B1 Mo1 (Cmcm), at the lattice parameters of NiB by DFT-PBEsol → N(E) within ~0.2 eV of E_F 0.329 states/eV per atom, Fermi-surface average of v_F 7.538 10⁵ m/s
Fe2 Pt3 (R-3m), (0001) biaxial strain, ε_∥ = -1.5%, ε_⊥ = 0 by optB88-vdW → N(E) within ~0.2 eV of E_F 1.062 states/eV per atom, spin polarization near E_F 2.33 %, largest single-site spin moment (m_max) 2.488 μ_B